DFT results

antifluorite magnesium silicide (110)/rhombohedral calcium cyanamide (01-12) heterostructure by r2SCAN+rVV10 with HSE06 band edges => barrier height for holes going from Mg2Si to CaCN2 2.53 eV, barrier height for electrons going from CaCN2 to Mg2Si -1.79 eV
F-43m ZnS(100) on Cmc21 SrBi2Ta2O9(100) by r2SCAN+rVV10 with HSE06 band edges => barrier height for holes going from ZnS to SrBi2Ta2O9 1.39 eV, barrier height for electrons going from SrBi2Ta2O9 to ZnS 1.06 eV
CuZn(110) deposited on alumina(01−12) (corundum type) by r2SCAN+rVV10 => interfacial spacing d 2.16 angstrom
orthorhombic ZrGeTe4(010) covered by cubic strontium titanate (110) by r2SCAN+rVV10 => work of separation W_sep 0.364 J m-2, shortest distance across the interface 2.79 angstrom, interface dipole potential step ΔV 0.0809 eV
P42/nmc HfO2(001) on P-1 HfZrO4(001) [baddeleyite (001)] by r2SCAN+rVV10 => work of separation W_sep 3.66 J m-2, shortest distance across the interface 2.13 angstrom, interface dipole potential step ΔV 0.0401 eV
cubic silicon(100) covered by olivine-type beryllium aluminate (101) by r2SCAN+rVV10 => work of separation W_sep 1.56 J m-2, shortest distance across the interface 1.69 angstrom, interface dipole potential step ΔV -1.48 eV
P42/mnm MgF2(100) on Fm-3m HfO2(111) by r2SCAN+rVV10 => work of separation W_sep 1.31 J m-2, shortest distance across the interface 1.98 angstrom, interface dipole potential step ΔV 0.468 eV
hexagonal tungsten disulfide (0001) covered by cubic barium oxide (100) by r2SCAN+rVV10 => work of separation W_sep 0.452 J m-2, shortest distance across the interface 3.47 angstrom, interface dipole potential step ΔV -1.31 eV
P213 RhSi(111) on P42/mnm TiO2(110) by r2SCAN+rVV10 (remark: this method failed a lab check: work of separation) => work of separation W_sep 1.05 J m-2
TiVC2 (R-3m) by r2SCAN => shear modulus 217 GPa, Young's modulus 522 GPa
Nb6AuIn (P4/mmm) by r2SCAN => calculated E_gap 0.00 eV
cubic cadmium fluoride (110)/hexagonal aluminum nitride (11-20) heterostructure by r2SCAN+rVV10 with HSE06 band edges => barrier height for holes going from CdF2 to AlN -2.22 eV, barrier height for electrons going from AlN to CdF2 -2.64 eV
fcc platinum(100) on CsCl-type thallium chloride (110), fit 3 by r2SCAN+rVV10 with HSE06 band edges (remark: this method failed a lab check: a barrier's change between two metals on one substrate) => Schottky barrier height for electrons 0.685 eV, Schottky barrier height for holes 1.58 eV
silica(001) (P43212) covered by cubic lanthanum aluminate (100) by r2SCAN+rVV10 => shortest distance across the interface 1.60 angstrom
orthorhombic In2BrCl (No. 38) by r2SCAN+rVV10 => magnetization M 0.00 μ_B/atom
triclinic Ta2N3F (No. 2) by r2SCAN => cell volume per atom 11.4 A^3/atom
tetragonal Tl7Ca2Cd12Te9F17 (No. 115) by an estimate of the branch point (r2SCAN+rVV10) => E_CNL − EV 0.26 eV
indium arsenide–In0.125Al0.5Ga0.375P0.125Sb0.875 heterointerface, strained to InP (001) by HSE06 + spin-orbit coupling => barrier height for electrons going from InAs to In0.125Al0.5Ga0.375P0.125Sb0.875 1.10 eV, barrier height for holes going from InAs to In0.125Al0.5Ga0.375P0.125Sb0.875 -0.420 eV, calculated Eg(InAs) 0.319 eV, calculated Eg(In0.125Al0.5Ga0.375P0.125Sb0.875) 0.996 eV
Fm-3m Pt(111) on P21/c MoO2(100), fit 3 by r2SCAN+rVV10 => work of separation W_sep 2.09 J m-2, shortest distance across the interface 2.05 angstrom, contact potential difference Φ(Pt) − Φ(MoO2) 1.50 eV
rock-salt magnesium oxide (100)/tetragonal Ba2ZnN2(001) heterostructure by r2SCAN+rVV10 with HSE06 band edges => barrier height for holes going from MgO to Ba2ZnN2 -2.49 eV, barrier height for electrons going from Ba2ZnN2 to MgO 3.02 eV
hexagonal beryllium oxide (10-10) covered by CsCl-type thallium chloride (100) by r2SCAN+rVV10 => work of separation W_sep 0.227 J m-2, shortest distance across the interface 3.06 angstrom, interface dipole potential step ΔV -0.0327 eV
tetragonal magnesium fluoride (110)/orthorhombic zinc orthostannate (001) [spinel (100)] heterostructure by r2SCAN+rVV10 with HSE06 band edges => barrier height for holes going from MgF2 to Zn2SnO4 -3.27 eV, barrier height for electrons going from Zn2SnO4 to MgF2 3.54 eV
cerium(001) deposited on fluorite-type thorium dioxide (110) by r2SCAN+rVV10 (remark: this method failed a lab check: a work of adhesion's change between two substrates) => work of separation W_sep 1.55 J m-2, work of adhesion (limited to the metal's work of cohesion) 1.55 J m-2, contact angle θ 86.6 degrees
rhenium(0001) deposited on scheelite-type hafnium germanate (001) by r2SCAN+rVV10 with HSE06 band edges => Schottky barrier height for electrons 2.13 eV
fcc platinum(110) on cubic lanthanum oxide (110) by r2SCAN+rVV10 with HSE06 band edges (remark: this method failed a lab check: a barrier's change between two metals on one substrate) => Schottky barrier height for electrons 2.19 eV, Schottky barrier height for holes 2.72 eV
AlTaO4 (P2/c) by r2SCAN => mass per unit volume 7.50 g/cm^3, E_compound − E_competing phases 9 meV atom⁻¹, cohesive energy 7.02 eV atom⁻¹; vs experimental value: AlTaO4 (alumotantite, Pbcn): density = 7.47 g/cm³
R-3c Al2O3(01-12) on P63mc BeO(10-10) by r2SCAN+rVV10 => work of separation W_sep 1.18 J m-2, shortest distance across the interface 1.62 angstrom, interface dipole potential step ΔV 0.00477 eV
cubic hafnium nitride (100) covered by cubic dysprosium dihydride (111) by r2SCAN+rVV10 => work of separation W_sep 1.82 J m-2, shortest distance across the interface 1.92 angstrom, contact potential difference Φ(DyH2) − Φ(HfN) 0.735 eV
rhombohedral Cd2In3Sn3O12 (No. 146) by r2SCAN => mass per unit volume 7.16 g/cm^3, E_compound − E_competing phases 50 meV atom⁻¹, cohesive energy 4.34 eV atom⁻¹, total DOS at the Fermi energy 0.05 per eV per atom
trigonal Co3Si6H (No. 164) by r2SCAN => magnetization M 0.00 μ_B/atom
trigonal discandium carbide (0001) covered by hexagonal zirconium(0001) by r2SCAN+rVV10 => work of separation W_sep 3.07 J m-2, shortest distance across the interface 3.39 angstrom, contact potential difference Φ(Zr) − Φ(Sc2C) 0.106 eV
tetragonal Li2Mg5S6 (No. 137) by DD-r2SCANH => bandgap difference (lowest direct − fundamental, DD-r2SCANH) 0.00 eV